DFT results

| Compound | Symmetry | System | Functional | Theoretical ε(lowest unoccupied) − ε(highest occupied) [eV] |
|---|---|---|---|---|
| GeSi15 | Pmm2 | neutral Si vacancy (V(Si)) (site 10 of 11), simulation box of 32 atoms | EV93 | 0.000 |
| Ga5Al2As4Sb3 | Cm | substitutional Te on the As site (Te(As)) (site 4 of 4), 1-in-12 replacement | HSE | 0.000 |